titanium at the Σ9 (221)[11̄0] symmetric tilt grain boundary in fcc iridium (Ir substitutional site, 2.4 Å off the boundary plane, 1 solute/0.89 nm²) was studied in DFT-r2SCAN (remark: this method missed its lab check), where its segregation energy from a substitutional site in bulk Ir (negative if bound) equals 0.29 eV.